r2SCAN run on H in an interstitial site at the (110) twin boundary of MnP-structured NiSi, site of lowest segregation energy, one solute atom per 0.68 nm² finished: closest H-Ni separation at the solute atom = 1.66 Å, closest H-Si separation at the solute atom = 1.89 Å, H solute charge from Bader analysis = -0.29 e, H solute Voronoi volume = 7.5 Å³